Compound; Symmetry; Method; Result
monoclinic MnLiRbBr4; P21/m, monoclinic; r2SCAN+U+rVV10; "quadrupole coupling size (Li) 0.055 MHz; highest NQR line (Li) 0.029 MHz; field gradient Vzz (Mn) -4.18 ×10²¹ V/m²; field gradient's asymmetry (Mn) 0.54; quadrupole coupling size (Mn) 33.4 MHz; highest NQR line (Mn) 9.53 MHz"
monoclinic CrBaF5; C2/c, monoclinic; r2SCAN+U; "quadrupole coupling size (Cr) 25.7 MHz; highest NQR line (Cr) 14.1 MHz"
NaNiPu2S4; Cmcm; r2SCAN; "quadrupole coupling size (Ni) 14.3 MHz; highest NQR line (Ni) 7.77 MHz"
orthorhombic InCoMn2; Imm2, orthorhombic; r2SCAN; "quadrupole coupling size (In) 72.9 MHz; highest NQR line (In) 11.6 MHz"
monoclinic MnCaI4; C2/m, monoclinic; r2SCAN+U+rVV10; "quadrupole coupling size (Mn) 4.23 MHz; highest NQR line (Mn) 1.15 MHz"
tetragonal Cu2Gd2O2TeS; P4mm, tetragonal; r2SCAN; "quadrupole coupling size (S) 5.37 MHz; highest NQR line (S) 2.68 MHz"
trigonal VSrSeO6; P-31c, trigonal; r2SCAN; "quadrupole coupling size (O) 7.64 MHz; highest NQR line (O) 2.26 MHz"
tetragonal ordered Sr0.5Ca0.5Pd; P4/mmm, tetragonal; r2SCAN; "quadrupole coupling size (Ca) 0.611 MHz; highest NQR line (Ca) 0.131 MHz; field gradient Vzz (Pd) 1.79 ×10²¹ V/m²; field gradient's asymmetry (Pd) 0.75; quadrupole coupling size (Pd) 28.5 MHz; highest NQR line (Pd) 7.86 MHz"
monoclinic RuCoLa4; P21/c, monoclinic; r2SCAN; "quadrupole coupling size (Ru) 41.8 MHz; highest NQR line (Ru) 11.6 MHz"
monoclinic Nb6Ta2Ti; C2/m, monoclinic; r2SCAN; "quadrupole coupling size (Ta) 133 MHz; highest NQR line (Ta) 28.0 MHz"
tetragonal AlCu2GeTe4; I-42m, tetragonal; r2SCAN+rVV10; "quadrupole coupling size (Al) 2.00 MHz; highest NQR line (Al) 0.600 MHz; field gradient Vzz (Ge) 0.43 ×10²¹ V/m²; field gradient's asymmetry (Ge) 0.00; quadrupole coupling size (Ge) 2.02 MHz; highest NQR line (Ge) 0.337 MHz"
tetragonal BiSn3Rh4Sr2; P-4m2, tetragonal; r2SCAN; "quadrupole coupling size (Bi) 364 MHz; highest NQR line (Bi) 60.7 MHz"
monoclinic RuInCu2O6; C2/c, monoclinic; r2SCAN+U; "quadrupole coupling size (In) 154 MHz; highest NQR line (In) 25.7 MHz; field gradient Vzz (Ru) -6.46 ×10²¹ V/m²; field gradient's asymmetry (Ru) 0.96; quadrupole coupling size (Ru) 71.9 MHz; highest NQR line (Ru) 19.1 MHz"
tetragonal ZnPd9Sb2; P4/mmm, tetragonal; r2SCAN; "quadrupole coupling size (Sb) 8.14 MHz; highest NQR line (Sb) 2.44 MHz"
CsNaSeCl6; P312; r2SCAN+rVV10; "quadrupole coupling size (Cl) 43.9 MHz; highest NQR line (Cl) 22.0 MHz"
orthorhombic IrNiKF6; Imma, orthorhombic; r2SCAN+U; "quadrupole coupling size (Ni) 15.9 MHz; highest NQR line (Ni) 7.95 MHz"